DFT results

V2Cr2O5F7 (space group C2) was studied in PBE+U, where its lattice constant a equals 9.289 Å, its b equals 5.204 Å, its c-axis lattice parameter equals 8.952 Å and its lattice angle β of the conventional cell equals 109.1 degrees.